vdW-DF run on Sc6IrRu3Tl2 [I4mm] (remark: doubtful: it includes the strain energy of another functional's geometry) finished: energy of mixing from Sc3Ru2Tl and Sc3Ir2Tl in the P4/mmm structure = -13.09 meV/atom